First-principles data

MACE-MPA-0 (machine-learned potential) run on rhombohedral Nb2Mo3 in R-3m finished: bulk modulus = 272 GPa
hybrid DFT (HSE06) run on hexagonal Cr4AuGeC2 in P-6m2 finished: bulk modulus = 223 GPa